DFT results

Crystal; Symmetry; Method; Average volume per atom [Å^3/atom]
Sc₄GaS₃; Pm3̄m, cubic; DFT-r2SCAN; 18.5
Cu₃Sc₇Ge₄W₁₂S₄₂; P1, triclinic; DFT-r2SCAN; 20.2
Pb2ScSbO6; R3; DFT-r2SCAN; 13.5
ordered BeSe₀.₇₅S₀.₂₅; P4̄3m, cubic; DFT-HSE06; 16.3
Zr(CN₂)₂; Pbcn, orthorhombic; r²SCAN+rVV10; 14.8
LiI₂; Cm, monoclinic; r²SCAN+D4; 33.0
WMoTe4; P-6m2; HSE06+D3; 23.0
In₃MoF₆; Fm3̄m, cubic; r²SCAN+U; 19.2
V₂CoNi₄; C2/m, monoclinic; DFT-r2SCAN; 11.1
K₆AlO₃; P1̄, triclinic; DFT-r2SCAN; 35.3
Rb2BaGeTe4; P212121; r²SCAN+rVV10; 39.2
HfTe2; R-3m; r²SCAN+D4; 32.4